Calculated properties

Formula	Symmetry	Case	Functional	Work function [eV]
rhombohedral PtTe	R3̄m	2D sheet, 1L nanosheet	PBE+D3(BJ)	4.6